Relaxed structures from a DFT study of C on Si's site at the C core of the basal 30° Shockley partial in SiC (P63mc)

They can include metastable forms and reference structures, such as a clean host or a free molecule. Learned potentials proposed many of the starting structures, and made any amorphous part.

The defect in the dipole's cell (C449Si447, charge +2), relaxed in r2SCAN:
896
Lattice="19.1785 -20.1684 -0.681 18.2296 20.1684 0.7312 0 0 12.3107" pbc="T T T"
C 20.704 -0.313 0.027
Si 11.845 0.263 0.04
Si 17.133 0.311 0.033
Si 20.811 -2.203 0.144
C 15.377 -0.33 0.08
C 17.272 -17.957 0.18
Si 20.842 -17.335 0.189
C 20.89 -15.444 0.244
C 20.895 -5.355 0.248
Si 19.101 -4.73 0.234
C 19.05 -2.834 0.165
C 24.43 -2.804 0.199
Si 15.482 -2.218 0.193
Si 26.203 -2.151 0.218
C 15.553 -15.433 0.277
Si 19.118 -14.809 0.254
C 19.142 -12.914 0.287
C 24.502 -12.93 0.313
Si 15.588 -12.282 0.322
Si 20.928 -12.291 0.289
C 15.592 -10.4 0.324
C 20.932 -10.399 0.302
Si 17.37 -9.769 0.302
Si 22.714 -9.769 0.323
C 17.361 -7.877 0.286
C 22.705 -7.864 0.32
Si 15.58 -7.256 0.3
Si 20.917 -7.248 0.287
C 15.559 -5.372 0.274
Si 13.777 -4.75 0.312
Si 24.47 -4.706 0.285
C 13.733 -2.858 0.273
Si 10.236 -2.292 0.339
C 13.806 -12.9 0.362
C 10.257 -10.386 0.429
C 26.289 -10.41 0.383
Si 12.037 -9.766 0.376
Si 28.071 -9.779 0.448
C 12.031 -7.885 0.357
Si 10.252 -7.273 0.418
Si 26.284 -7.224 0.393
C 10.246 -5.398 0.421
C 26.279 -5.305 0.363
C 28.067 -7.861 0.473
Si 8.475 -4.768 0.495
Si 29.896 -4.707 0.533
C 8.477 -2.885 0.532
C 31.672 -5.35 0.587
C 29.936 -2.799 0.584
Si 5.011 -2.218 0.647
Si 8.664 0.265 0.576
C 3.227 -2.84 0.662
Si 31.756 -2.195 0.672
C 5.119 -0.326 0.725
C 31.877 -0.296 0.812
Si 3.351 0.311 0.762
Si 35.427 0.322 0.822
Si 30.152 0.355 0.882
C 3.432 2.2 0.868
Si 7.051 2.788 0.936
Si 33.749 2.85 0.948
C 8.845 2.117 0.997
C 30.203 2.248 1.011
C 7.09 4.682 0.995
Si 5.305 5.334 0.962
Si 7.113 7.85 1.038
Si 28.488 2.985 1.141
Si 10.694 5.276 1.116
Si 32.024 5.384 1.063
C 10.688 7.197 1.119
C 28.491 4.832 1.163
Si 26.709 5.432 1.247
C 26.708 7.303 1.236
Si 12.47 7.844 1.204
Si 28.487 7.914 1.174
C 12.463 9.748 1.213
Si 24.925 10.406 1.232
C 24.929 12.285 1.227
Si 12.473 12.917 1.243
C 24.999 2.255 1.334
C 12.497 4.677 1.258
C 23.182 4.755 1.332
Si 16.074 5.348 1.33
C 16.052 7.245 1.284
C 21.384 7.267 1.314
Si 17.826 7.877 1.306
Si 23.151 7.904 1.29
C 17.818 9.766 1.293
C 23.15 9.78 1.269
Si 14.248 10.385 1.26
Si 19.596 10.402 1.294
C 14.252 12.29 1.278
C 19.604 12.295 1.3
Si 17.828 12.916 1.307
Si 23.16 12.916 1.271
C 17.853 14.806 1.335
C 23.177 14.799 1.3
Si 16.083 15.437 1.331
Si 21.414 15.436 1.335
C 14.34 2.188 1.426
C 19.706 2.215 1.44
Si 12.522 2.781 1.356
Si 17.913 2.837 1.434
Si 23.217 2.872 1.387
C 17.865 4.725 1.363
Si 21.399 5.378 1.35
C 16.132 17.335 1.387
Si 17.927 17.964 1.409
Si 19.802 0.321 1.549
Si 25.068 0.361 1.472
C 18.005 19.859 1.485
C 18.056 -0.322 1.581
C 23.349 -0.298 1.555
Si 14.442 0.298 1.599
C 19.935 -17.96 1.713
Si 18.174 -17.329 1.729
C 16.39 -2.844 1.734
C 21.73 -2.824 1.705
Si 18.145 -2.21 1.691
Si 23.496 -2.189 1.703
C 12.651 -0.352 1.688
C 18.217 -15.44 1.787
Si 16.452 -14.802 1.817
Si 21.795 -14.816 1.793
C 21.819 -12.917 1.826
Si 18.255 -12.288 1.831
Si 23.608 -12.298 1.849
C 18.26 -10.401 1.839
Si 20.039 -9.769 1.838
C 14.693 -7.877 1.848
C 20.03 -7.871 1.827
Si 18.246 -7.252 1.819
C 18.224 -5.363 1.784
C 23.581 -5.337 1.825
Si 16.437 -4.737 1.795
Si 21.779 -4.722 1.781
C 27.206 -2.722 1.826
Si 12.822 -2.231 1.807
C 16.471 -12.912 1.851
Si 12.926 -12.267 1.912
C 12.927 -10.393 1.906
C 23.61 -10.399 1.869
Si 14.703 -9.766 1.867
Si 25.394 -9.769 1.913
C 25.388 -7.853 1.921
Si 12.912 -7.259 1.885
Si 23.596 -7.238 1.864
C 12.891 -5.373 1.869
Si 11.109 -4.747 1.945
Si 27.191 -4.668 1.906
Si 9.365 -9.766 1.977
C 9.363 -7.892 1.963
Si 7.59 -7.267 2.024
Si 28.967 -7.235 2.028
C 7.599 -5.391 2.047
C 28.975 -5.321 2.042
C 11.06 -2.821 1.951
Si 5.839 -4.744 2.108
Si 32.585 -4.728 2.149
Si 7.663 -2.252 2.121
Si 29.052 -2.17 2.124
C 5.877 -2.853 2.166
C 32.633 -2.826 2.21
Si 2.357 -2.207 2.212
C 7.825 -0.364 2.191
Si 34.439 -2.203 2.253
C 2.438 -0.313 2.284
C 34.528 -0.307 2.349
Si 0.68 0.318 2.306
Si 6.034 0.29 2.276
C 29.281 -0.293 2.419
Si 32.78 0.332 2.376
Si 27.646 0.554 2.361
C 6.127 2.176 2.443
Si 4.348 2.819 2.426
C 32.852 2.22 2.481
Si 31.111 2.873 2.547
C 4.395 4.712 2.485
Si 9.778 2.724 2.621
C 9.79 4.641 2.626
C 31.128 4.755 2.607
Si 8.001 5.305 2.558
C 8.008 7.217 2.584
Si 9.793 7.839 2.65
C 27.625 2.373 2.707
Si 29.377 5.43 2.69
C 29.377 7.299 2.705
C 9.788 9.749 2.677
Si 11.57 10.385 2.743
Si 25.854 2.933 2.832
C 25.829 4.796 2.806
Si 13.393 5.326 2.799
C 13.374 7.228 2.759
C 24.044 7.285 2.826
Si 15.153 7.864 2.811
Si 25.816 7.913 2.782
C 15.144 9.758 2.805
C 20.486 9.773 2.832
C 25.816 9.782 2.763
Si 16.925 10.394 2.829
Si 22.261 10.408 2.813
C 11.57 12.297 2.767
C 16.932 12.292 2.841
C 22.269 12.295 2.813
Si 15.154 12.912 2.827
Si 20.496 12.919 2.84
C 11.605 2.135 2.897
C 22.361 2.23 2.948
C 15.19 4.712 2.869
C 20.528 4.737 2.901
Si 18.742 5.363 2.895
Si 24.051 5.406 2.852
C 18.721 7.256 2.853
Si 20.491 7.889 2.85
C 15.179 14.808 2.855
C 20.519 14.805 2.869
Si 18.752 15.437 2.884
C 18.798 17.332 2.939
C 26.076 -0.245 3.043
C 17.038 2.206 2.982
Si 15.236 2.823 2.953
Si 20.572 2.85 2.964
C 15.401 -0.333 3.132
C 20.71 -0.311 3.114
Si 17.146 0.311 3.095
Si 22.451 0.339 3.071
C 19.051 -2.832 3.246
Si 20.814 -2.202 3.224
C 17.274 -17.958 3.259
Si 20.842 -17.334 3.265
C 20.889 -15.443 3.322
Si 19.118 -14.809 3.331
C 15.561 -5.373 3.349
C 20.896 -5.353 3.327
Si 19.101 -4.729 3.313
C 13.74 -2.864 3.333
C 24.452 -2.789 3.273
Si 15.488 -2.221 3.26
Si 26.236 -2.136 3.295
Si 11.787 0.256 3.296
C 15.555 -15.434 3.356
C 13.806 -12.901 3.44
C 19.141 -12.914 3.365
C 24.5 -12.926 3.39
Si 15.589 -12.283 3.398
Si 20.927 -12.291 3.367
C 15.592 -10.401 3.399
C 20.932 -10.399 3.38
Si 17.37 -9.77 3.379
Si 22.714 -9.768 3.402
C 12.032 -7.888 3.435
C 17.361 -7.878 3.362
C 22.705 -7.864 3.398
Si 15.581 -7.258 3.378
Si 20.917 -7.247 3.365
C 26.283 -5.304 3.437
Si 13.78 -4.754 3.386
Si 24.478 -4.699 3.36
C 10.257 -10.387 3.508
C 26.289 -10.408 3.461
Si 12.037 -9.768 3.452
Si 28.072 -9.779 3.526
Si 10.253 -7.278 3.487
Si 26.285 -7.224 3.468
C 10.247 -5.409 3.494
C 28.068 -7.861 3.55
Si 8.476 -4.781 3.589
Si 29.897 -4.715 3.612
Si 10.227 -2.309 3.604
C 31.673 -5.353 3.666
C 8.472 -2.907 3.654
C 3.224 -2.842 3.737
C 29.94 -2.811 3.669
Si 5.005 -2.218 3.723
Si 31.759 -2.196 3.755
C 5.096 -0.324 3.796
Si 3.341 0.313 3.833
C 31.88 -0.298 3.905
Si 8.595 0.266 3.861
Si 35.433 0.321 3.904
Si 30.155 0.36 3.939
C 3.431 2.202 3.944
Si 7.037 2.803 4.022
Si 33.751 2.849 4.026
Si 5.301 5.341 4.04
C 8.811 2.139 4.089
C 30.221 2.242 4.093
C 7.082 4.694 4.074
Si 32.026 5.382 4.14
Si 7.112 7.853 4.117
C 10.218 -0.502 4.171
Si 28.508 2.951 4.205
C 28.489 4.806 4.247
Si 10.699 5.292 4.197
C 10.69 7.207 4.199
C 12.503 4.686 4.33
Si 26.712 5.424 4.323
C 26.71 7.296 4.315
Si 12.472 7.847 4.282
Si 28.487 7.913 4.254
C 12.465 9.75 4.291
C 23.151 9.78 4.347
Si 14.249 10.386 4.338
Si 24.927 10.408 4.308
C 24.931 12.288 4.303
Si 12.474 12.915 4.32
Si 23.16 12.915 4.348
C 25.005 2.27 4.407
Si 12.536 2.795 4.426
C 17.864 4.725 4.442
C 23.184 4.757 4.409
Si 16.073 5.348 4.408
Si 21.4 5.379 4.427
C 16.051 7.245 4.362
C 21.385 7.267 4.392
Si 17.826 7.877 4.384
Si 23.152 7.904 4.366
C 17.818 9.766 4.371
Si 19.596 10.402 4.372
C 14.253 12.289 4.356
C 19.604 12.295 4.378
Si 17.829 12.916 4.385
C 17.854 14.806 4.414
C 23.176 14.796 4.376
Si 16.084 15.436 4.41
Si 21.413 15.435 4.412
Si 25.114 0.396 4.525
C 14.357 2.192 4.497
C 19.706 2.216 4.518
Si 17.911 2.836 4.513
Si 23.216 2.877 4.462
C 16.134 17.334 4.468
Si 17.93 17.963 4.489
C 23.394 -0.292 4.632
Si 19.798 0.322 4.63
C 18.012 19.859 4.567
C 12.848 -0.365 4.748
C 18.044 -0.319 4.665
Si 14.535 0.299 4.664
C 19.938 -17.961 4.792
Si 18.176 -17.329 4.808
C 16.382 -2.84 4.814
C 21.742 -2.818 4.781
Si 18.141 -2.208 4.771
Si 23.512 -2.186 4.778
C 18.218 -15.44 4.865
Si 16.453 -14.802 4.895
Si 21.792 -14.812 4.872
C 16.471 -12.911 4.929
C 21.818 -12.915 4.904
Si 18.255 -12.288 4.91
Si 23.607 -12.298 4.928
C 18.259 -10.401 4.917
C 23.61 -10.399 4.947
Si 14.708 -9.773 4.944
Si 20.039 -9.769 4.916
C 14.704 -7.891 4.926
C 20.029 -7.871 4.905
Si 18.244 -7.252 4.896
Si 23.598 -7.237 4.94
C 12.926 -5.414 4.947
C 18.221 -5.362 4.862
C 23.585 -5.334 4.9
Si 16.433 -4.735 4.874
Si 21.783 -4.72 4.858
C 27.199 -2.735 4.909
Si 12.872 -2.258 4.883
Si 12.926 -12.269 4.99
C 12.927 -10.395 4.984
Si 25.394 -9.769 4.991
C 9.366 -7.885 5.043
C 25.389 -7.852 4.998
Si 12.929 -7.28 4.962
Si 11.152 -4.831 5.021
Si 27.188 -4.678 4.983
C 11.166 -3.004 5.024
Si 9.366 -9.763 5.055
Si 7.589 -7.268 5.105
Si 28.966 -7.238 5.107
C 7.592 -5.396 5.132
C 28.974 -5.325 5.12
Si 5.83 -4.749 5.187
Si 32.585 -4.73 5.227
C 5.846 -2.865 5.248
Si 7.604 -2.244 5.216
Si 29.029 -2.188 5.187
C 32.633 -2.828 5.29
Si 2.363 -2.207 5.293
Si 34.438 -2.204 5.333
C 7.628 -0.354 5.345
C 2.453 -0.312 5.372
C 29.181 -0.278 5.427
C 34.526 -0.308 5.431
Si 0.687 0.318 5.39
Si 5.941 0.306 5.382
Si 32.781 0.332 5.452
C 6.103 2.19 5.524
Si 4.337 2.831 5.507
C 32.854 2.22 5.562
Si 31.117 2.875 5.623
C 4.389 4.72 5.563
Si 8.002 5.304 5.635
Si 27.62 0.54 5.742
Si 9.799 2.736 5.687
C 9.796 4.647 5.702
C 31.129 4.753 5.686
C 8.008 7.217 5.661
Si 9.793 7.837 5.731
C 27.603 2.336 5.775
Si 29.376 5.421 5.766
C 13.373 7.226 5.839
C 29.376 7.292 5.783
C 9.788 9.748 5.756
C 25.817 9.782 5.839
Si 11.57 10.384 5.821
C 11.57 12.296 5.845
C 10.252 -0.511 5.91
Si 25.829 2.938 5.918
C 25.828 4.793 5.886
Si 13.39 5.323 5.882
Si 24.048 5.407 5.931
C 18.722 7.256 5.93
C 24.045 7.285 5.904
Si 15.152 7.863 5.889
Si 20.492 7.889 5.927
Si 25.817 7.912 5.859
C 15.143 9.757 5.883
C 20.487 9.773 5.91
Si 16.925 10.394 5.907
Si 22.262 10.409 5.89
C 16.932 12.291 5.918
C 22.27 12.296 5.892
Si 15.154 12.911 5.904
Si 20.497 12.919 5.918
C 15.178 14.807 5.933
C 20.52 14.806 5.948
C 11.638 2.154 5.955
C 22.364 2.232 6.022
Si 15.232 2.823 6.034
Si 20.572 2.851 6.041
C 15.188 4.712 5.951
C 20.529 4.737 5.978
Si 18.742 5.363 5.972
Si 18.754 15.438 5.963
C 18.802 17.333 6.019
Si 22.464 0.341 6.144
C 17.035 2.207 6.064
C 15.391 -0.328 6.247
C 20.72 -0.31 6.185
C 26.066 -0.263 6.166
Si 11.873 0.267 6.201
Si 17.141 0.313 6.194
C 17.272 -17.957 6.338
Si 20.841 -17.334 6.345
C 19.055 -2.832 6.32
Si 20.819 -2.201 6.299
C 15.554 -15.433 6.434
C 20.89 -15.443 6.4
Si 19.119 -14.808 6.41
C 19.142 -12.913 6.443
Si 20.928 -12.291 6.445
C 17.361 -7.877 6.441
Si 20.917 -7.246 6.442
C 15.56 -5.373 6.43
C 20.898 -5.352 6.403
Si 19.103 -4.729 6.389
Si 24.476 -4.704 6.44
C 13.738 -2.857 6.436
C 24.45 -2.793 6.355
Si 15.487 -2.216 6.353
Si 26.234 -2.17 6.389
C 13.807 -12.902 6.517
C 24.502 -12.931 6.467
Si 15.589 -12.283 6.477
C 15.592 -10.402 6.48
C 20.933 -10.399 6.458
C 26.289 -10.41 6.54
Si 12.036 -9.768 6.532
Si 17.37 -9.77 6.457
Si 22.715 -9.768 6.48
C 12.032 -7.888 6.513
C 22.706 -7.863 6.475
Si 15.581 -7.257 6.455
Si 26.285 -7.227 6.547
C 26.281 -5.308 6.516
Si 13.779 -4.75 6.47
Si 10.252 -2.31 6.499
C 10.256 -10.389 6.584
Si 28.071 -9.78 6.605
C 28.067 -7.862 6.629
Si 10.252 -7.276 6.576
C 10.248 -5.404 6.582
C 31.669 -5.35 6.743
Si 8.478 -4.771 6.661
Si 29.892 -4.712 6.688
C 8.486 -2.888 6.712
C 29.927 -2.797 6.74
C 3.227 -2.84 6.822
Si 5.01 -2.215 6.813
Si 31.749 -2.2 6.828
Si 8.698 0.251 6.818
C 5.106 -0.324 6.926
Si 3.346 0.312 6.94
C 31.847 -0.298 6.968
Si 35.427 0.322 6.981
Si 30.131 0.376 7.022
C 3.429 2.202 7.026
C 8.85 2.115 7.144
Si 7.052 2.783 7.092
Si 33.751 2.85 7.105
C 7.09 4.68 7.149
Si 5.305 5.333 7.117
C 30.21 2.246 7.167
Si 32.026 5.382 7.219
Si 7.113 7.85 7.196
Si 28.501 2.946 7.302
C 28.479 4.796 7.321
Si 10.69 5.273 7.286
C 10.686 7.196 7.283
Si 28.486 7.912 7.33
C 12.495 4.68 7.416
Si 26.705 5.425 7.405
C 16.052 7.245 7.44
C 26.709 7.295 7.393
Si 12.469 7.843 7.362
Si 23.151 7.903 7.445
C 12.463 9.748 7.37
C 17.818 9.766 7.448
C 23.15 9.779 7.424
Si 14.247 10.385 7.415
Si 19.596 10.402 7.449
Si 24.925 10.406 7.386
C 14.252 12.29 7.434
C 24.929 12.284 7.381
Si 12.472 12.916 7.398
Si 23.16 12.916 7.428
C 24.998 2.268 7.491
Si 12.52 2.786 7.509
Si 23.208 2.878 7.543
C 17.865 4.726 7.519
C 23.182 4.757 7.487
Si 16.074 5.349 7.486
Si 21.398 5.379 7.505
C 21.384 7.267 7.469
Si 17.826 7.877 7.462
C 19.604 12.295 7.456
Si 17.828 12.915 7.462
C 17.853 14.806 7.491
C 23.178 14.798 7.46
Si 16.083 15.436 7.488
Si 21.414 15.436 7.493
C 16.132 17.334 7.546
Si 25.091 0.394 7.643
C 14.338 2.191 7.581
C 19.706 2.216 7.594
Si 17.913 2.838 7.589
Si 17.927 17.963 7.566
C 18.004 19.859 7.644
C 18.059 -0.321 7.738
C 23.38 -0.294 7.712
Si 19.803 0.322 7.703
Si 18.147 -2.209 7.847
Si 14.441 0.301 7.76
C 19.933 -17.959 7.869
Si 18.174 -17.327 7.886
C 18.217 -15.439 7.943
Si 21.797 -14.817 7.95
C 18.225 -5.363 7.939
Si 21.781 -4.721 7.936
C 16.393 -2.844 7.891
C 21.738 -2.819 7.86
Si 23.507 -2.189 7.861
C 12.648 -0.343 7.853
Si 16.453 -14.801 7.973
C 16.472 -12.911 8.007
C 21.821 -12.918 7.982
Si 18.255 -12.288 7.987
Si 23.61 -12.303 8.006
C 18.26 -10.4 7.994
C 23.611 -10.402 8.025
Si 14.702 -9.767 8.022
Si 20.039 -9.769 7.994
C 14.692 -7.878 8.003
C 20.03 -7.871 7.982
Si 12.911 -7.259 8.04
Si 18.246 -7.252 7.974
Si 23.597 -7.238 8.018
C 12.891 -5.373 8.025
C 23.583 -5.336 7.979
Si 16.439 -4.737 7.95
C 27.192 -2.742 7.993
Si 12.82 -2.224 7.968
Si 12.925 -12.27 8.067
C 12.926 -10.396 8.061
Si 9.364 -9.767 8.132
Si 25.394 -9.771 8.07
C 9.362 -7.894 8.12
C 25.388 -7.854 8.076
Si 11.11 -4.745 8.106
Si 27.185 -4.683 8.065
C 11.059 -2.815 8.118
Si 7.589 -7.271 8.18
Si 28.966 -7.237 8.185
C 7.598 -5.399 8.204
C 28.973 -5.322 8.199
Si 5.845 -4.738 8.265
Si 32.582 -4.727 8.305
C 5.89 -2.84 8.327
Si 7.685 -2.228 8.314
Si 29.018 -2.188 8.271
C 32.626 -2.824 8.366
Si 2.353 -2.206 8.369
Si 34.433 -2.204 8.409
C 2.423 -0.312 8.447
C 7.924 -0.315 8.538
C 29.152 -0.273 8.505
C 34.51 -0.306 8.504
Si 0.673 0.32 8.464
Si 6.071 0.294 8.472
Si 32.76 0.335 8.531
C 6.125 2.173 8.596
C 32.845 2.22 8.638
Si 4.348 2.817 8.581
C 4.397 4.708 8.64
Si 31.108 2.876 8.711
Si 8.002 5.29 8.716
C 8.008 7.208 8.74
Si 9.761 2.663 8.783
C 9.779 4.604 8.794
C 31.125 4.753 8.763
Si 29.372 5.42 8.847
Si 9.791 7.836 8.809
C 9.787 9.747 8.834
Si 27.605 0.541 8.914
C 27.593 2.336 8.866
C 13.375 7.227 8.916
C 29.374 7.291 8.857
Si 25.815 7.911 8.937
C 25.815 9.78 8.917
Si 11.569 10.383 8.899
C 11.569 12.296 8.923
C 11.601 2.141 9.049
Si 25.819 2.937 9.009
C 15.19 4.712 9.026
C 25.825 4.794 8.966
Si 13.393 5.325 8.956
Si 24.045 5.407 9.011
C 18.721 7.256 9.008
C 24.043 7.285 8.982
Si 15.153 7.864 8.967
Si 20.491 7.889 9.006
C 15.143 9.758 8.961
C 20.486 9.773 8.987
Si 16.924 10.394 8.984
Si 22.261 10.408 8.968
C 16.931 12.292 8.996
C 22.269 12.295 8.969
Si 15.152 12.912 8.982
Si 20.496 12.918 8.995
C 15.176 14.808 9.011
C 20.518 14.805 9.025
Si 18.752 15.437 9.04
C 17.036 2.206 9.137
C 22.356 2.231 9.101
Si 15.234 2.823 9.109
Si 20.569 2.851 9.119
C 20.527 4.738 9.056
Si 18.741 5.363 9.05
C 18.797 17.331 9.095
C 26.039 -0.267 9.239
Si 22.444 0.339 9.224
C 15.395 -0.334 9.289
C 20.705 -0.312 9.259
Si 17.142 0.311 9.251
C 17.27 -17.956 9.414
Si 20.841 -17.332 9.42
C 19.051 -2.833 9.4
C 24.443 -2.795 9.435
Si 15.487 -2.221 9.416
Si 20.812 -2.202 9.378
Si 11.724 0.273 9.44
C 15.553 -15.432 9.51
C 20.89 -15.443 9.477
Si 19.118 -14.808 9.487
C 19.142 -12.913 9.521
C 24.506 -12.938 9.545
Si 20.928 -12.292 9.522
C 20.932 -10.399 9.535
Si 17.37 -9.77 9.534
C 17.361 -7.877 9.517
Si 15.581 -7.257 9.532
Si 20.917 -7.247 9.52
C 15.561 -5.373 9.504
C 20.896 -5.354 9.481
Si 13.78 -4.752 9.541
Si 19.102 -4.73 9.467
Si 24.473 -4.705 9.519
C 13.739 -2.863 9.489
Si 26.225 -2.168 9.474
C 13.806 -12.9 9.594
Si 15.588 -12.282 9.553
C 15.591 -10.4 9.555
C 26.289 -10.412 9.617
Si 12.037 -9.768 9.607
Si 22.714 -9.769 9.557
C 12.033 -7.889 9.59
C 22.706 -7.865 9.552
Si 10.254 -7.28 9.643
Si 26.284 -7.227 9.626
C 10.248 -5.412 9.65
C 26.279 -5.309 9.596
C 10.257 -10.387 9.661
Si 28.071 -9.78 9.682
C 28.067 -7.862 9.706
Si 8.476 -4.795 9.744
C 31.668 -5.347 9.821
Si 29.89 -4.706 9.769
C 8.473 -2.935 9.812
C 29.921 -2.788 9.822
Si 10.19 -2.276 9.757
C 3.224 -2.841 9.891
Si 5.003 -2.212 9.876
Si 31.742 -2.195 9.908
C 5.083 -0.321 9.948
C 31.831 -0.293 10.049
Si 3.334 0.315 9.987
C 8.621 0.24 10.071
Si 35.424 0.323 10.056
Si 30.103 0.38 10.143
C 3.43 2.203 10.099
C 8.789 1.92 10.212
C 30.198 2.253 10.248
Si 7.051 2.745 10.17
Si 33.748 2.851 10.182
C 7.1 4.656 10.229
Si 5.311 5.322 10.196
C 10.034 -0.423 10.325
Si 10.694 5.276 10.35
Si 32.025 5.383 10.296
Si 7.114 7.847 10.273
Si 28.48 2.952 10.403
C 28.48 4.806 10.398
C 10.689 7.197 10.354
Si 12.471 7.843 10.438
Si 28.486 7.914 10.406
C 12.463 9.748 10.447
C 12.501 4.683 10.485
Si 26.705 5.429 10.485
C 16.052 7.244 10.518
C 21.383 7.268 10.547
C 26.708 7.299 10.47
Si 17.826 7.877 10.54
Si 23.15 7.904 10.523
C 17.818 9.766 10.526
C 23.15 9.78 10.502
Si 14.247 10.386 10.493
Si 19.596 10.402 10.527
Si 24.925 10.407 10.463
C 14.251 12.291 10.511
C 19.603 12.295 10.534
C 24.93 12.286 10.458
Si 12.471 12.917 10.476
Si 17.828 12.915 10.54
Si 23.16 12.917 10.503
C 23.178 14.801 10.531
C 24.987 2.26 10.569
Si 12.532 2.793 10.581
Si 23.208 2.875 10.621
C 17.864 4.725 10.597
C 23.179 4.757 10.565
Si 16.073 5.347 10.564
Si 21.398 5.379 10.583
C 17.852 14.806 10.569
Si 16.083 15.436 10.565
Si 21.413 15.436 10.567
C 16.131 17.334 10.621
Si 17.926 17.964 10.643
Si 25.067 0.374 10.724
C 14.35 2.188 10.651
C 19.703 2.215 10.673
Si 17.909 2.836 10.668
C 18.002 19.86 10.721
C 18.04 -0.321 10.817
C 23.347 -0.295 10.773
Si 14.504 0.294 10.809
Si 19.792 0.321 10.782
C 19.936 -17.96 10.946
C 21.731 -2.823 10.936
Si 18.139 -2.21 10.925
Si 23.495 -2.185 10.936
C 12.797 -0.37 10.884
Si 18.175 -17.328 10.962
C 18.217 -15.439 11.02
Si 21.794 -14.813 11.026
C 18.221 -5.363 11.017
Si 16.433 -4.736 11.029
Si 21.779 -4.723 11.014
C 16.381 -2.841 10.968
Si 12.86 -2.257 11.031
Si 16.452 -14.801 11.05
C 16.471 -12.91 11.084
C 21.819 -12.916 11.059
Si 12.926 -12.266 11.144
Si 18.255 -12.288 11.065
Si 23.61 -12.303 11.082
C 12.927 -10.393 11.139
C 18.259 -10.4 11.072
C 23.611 -10.402 11.101
Si 14.707 -9.771 11.1
Si 20.039 -9.769 11.071
Si 25.394 -9.771 11.147
C 14.702 -7.888 11.081
C 20.029 -7.872 11.06
Si 12.926 -7.276 11.117
Si 18.244 -7.252 11.051
Si 23.596 -7.24 11.095
C 12.92 -5.407 11.1
C 23.581 -5.339 11.056
Si 27.186 -4.677 11.144
C 27.191 -2.74 11.069
Si 9.366 -9.763 11.21
C 9.365 -7.886 11.198
C 25.387 -7.854 11.154
Si 11.145 -4.815 11.171
C 11.149 -2.976 11.169
Si 7.588 -7.273 11.26
Si 28.966 -7.236 11.262
C 7.59 -5.403 11.285
C 28.973 -5.322 11.276
Si 5.835 -4.744 11.339
Si 7.62 -2.221 11.33
C 7.713 -0.287 11.295
Si 32.583 -4.727 11.381
C 5.857 -2.853 11.396
C 32.63 -2.824 11.439
Si 2.36 -2.207 11.445
Si 29.016 -2.161 11.363
Si 34.435 -2.203 11.484
C 2.443 -0.312 11.52
Si 0.682 0.318 11.541
Si 5.975 0.314 11.485
C 29.142 -0.257 11.629
C 34.518 -0.305 11.576
Si 32.771 0.336 11.605
C 6.103 2.189 11.678
C 32.846 2.223 11.712
Si 4.339 2.829 11.66
C 4.391 4.716 11.718
Si 9.797 2.681 11.832
Si 31.106 2.877 11.788
C 9.79 4.615 11.843
C 31.126 4.757 11.839
Si 8.005 5.29 11.787
C 8.009 7.208 11.816
C 27.586 2.376 11.938
Si 29.376 5.431 11.92
C 29.376 7.3 11.932
Si 9.792 7.835 11.883
C 9.787 9.747 11.91
C 10.206 -0.488 12.046
C 25.82 4.802 12.042
Si 13.391 5.321 12.036
C 13.374 7.224 11.993
Si 15.152 7.863 12.044
Si 25.815 7.914 12.015
C 15.143 9.757 12.038
C 25.816 9.784 11.995
Si 11.569 10.384 11.976
Si 22.262 10.409 12.045
C 11.569 12.297 12
C 22.27 12.297 12.046
C 11.641 2.147 12.113
Si 25.829 2.941 12.073
C 15.188 4.71 12.105
C 20.528 4.737 12.134
Si 18.742 5.363 12.128
Si 24.045 5.41 12.088
C 18.722 7.256 12.086
C 24.042 7.288 12.06
Si 20.491 7.889 12.083
C 20.487 9.773 12.065
Si 16.924 10.394 12.062
C 16.931 12.292 12.074
Si 15.153 12.912 12.06
Si 20.497 12.919 12.073
C 15.177 14.808 12.088
C 20.52 14.806 12.102
Si 18.753 15.438 12.117
C 25.946 -0.286 12.245
C 17.033 2.205 12.219
C 22.357 2.23 12.181
Si 15.229 2.82 12.188
Si 20.571 2.85 12.197
C 18.8 17.333 12.172
Si 22.443 0.337 12.297
Si 27.581 0.559 12.294
